Computed values

Formula	System	Method	Remark	Adatom adsorption energy vs. free atom, sign chosen so that positive means bound [eV]
single iridium adatom on a bare GaN(10-10) surface	not reacted with the substrate	HSE06+D3(BJ)//r2SCAN+rVV10	the same calculation in r2SCAN+rVV10 missed its lab check	3.56
single Ir adatom on 4H-SiC(0001), with one H on each top Si atom	reactive adsorption included	rev-vdW-DF2	the same calculation in r2SCAN+rVV10 missed its lab check; it reacts with the surface, and a lower structure may well be missing	4.88
single ruthenium adatom on a bare RuAl(110) surface	not reacted with the substrate	r2SCAN+rVV10	this method missed its lab check; the program warned about an electronic state; the slab's magnetism may be an artefact	5.09
isolated Ir atom on 2×1-reconstructed Si(100) with each dimer atom capped by one H	reactive adsorption included	rev-vdW-DF2	the same calculation in r2SCAN+rVV10 missed its lab check; it reacts with the surface, and a lower structure may well be missing	5.87